Simulation summary

DFT-r2SCAN run on La2GaSi (space group Pmc21) finished: average DOS within approximately ±0.2 eV of the Fermi level = 0.901 states/eV per atom
DFT (LDA) run on NiAl4Ge (space group P4/mmm) finished: average DOS within approximately ±0.2 eV of the Fermi level = 0.311 states/eV per atom
DFT (LDA) run on ordered CdW0.5Mo0.5N2 (space group P-6m2) finished: average DOS within approximately ±0.2 eV of the Fermi level = 0.121 states/eV per atom
AM05+SOC run on CdTaN2 (space group P4/mmm) finished: average DOS within approximately ±0.2 eV of the Fermi level = 0.258 states/eV per atom, mean magnitude of the group velocity on the Fermi surface = 6.607 10⁵ m/s
DFT-r2SCAN run on Ba3CoN2O (space group P4/mmm) finished: average DOS within approximately ±0.2 eV of the Fermi level = 0.144 states/eV per atom, spin polarization around the Fermi energy = 59.53 %, largest local spin magnetic moment μ_spin = 2.127 Bohr magnetons
DFT-PBEsol run on YGa2 (space group Cmcm) finished: average DOS within approximately ±0.2 eV of the Fermi level = 0.458 states/eV per atom
optB88-vdW run on RuIrPbO6 (space group P312), at 8 GPa finished: average DOS within approximately ±0.2 eV of the Fermi level = 0.620 states/eV per atom, spin polarization around the Fermi energy = 21.72 %, largest local spin magnetic moment μ_spin = 0.508 Bohr magnetons
optB88-vdW run on Ti3Pt2CoAl3 (space group P-62m) finished: average DOS within approximately ±0.2 eV of the Fermi level = 0.559 states/eV per atom
TPSS run on MgZrIrCo (space group F-43m), +3% biaxial strain in the (110) plane, other dimensions held finished: average DOS within approximately ±0.2 eV of the Fermi level = 0.374 states/eV per atom, mean magnitude of the group velocity on the Fermi surface = 3.151 10⁵ m/s
rev-vdW-DF2 run on CaAg3Ga2 (space group Cmmm), +2% biaxial strain in the (001) plane finished: average DOS within approximately ±0.2 eV of the Fermi level = 0.369 states/eV per atom, direction-averaged in-plane stress σip (positive for tension) = 2.175 GPa
DFT-r2SCAN run on ScNb4Cu (space group P4/mmm) finished: average DOS within approximately ±0.2 eV of the Fermi level = 0.979 states/eV per atom, direction-averaged Drude plasma frequency = 5.100 eV, intraband plasma frequency ωp (E ∥ ab) = 5.830 eV, ωp ∥ c = 3.171 eV, ρ × λ (directional average) = 9.173 10⁻¹⁶ Ω m², ρ0λ within the basal plane = 7.134 10⁻¹⁶ Ω m²
DFT-PBEsol run on Ti3Pd5 (space group P4/mmm), +0.8% equibiaxial strain in (110) finished: average DOS within approximately ±0.2 eV of the Fermi level = 0.687 states/eV per atom, strain energy per atom = 2.072 meV atom⁻¹, direction-averaged in-plane stress σip (positive for tension) = 2.610 GPa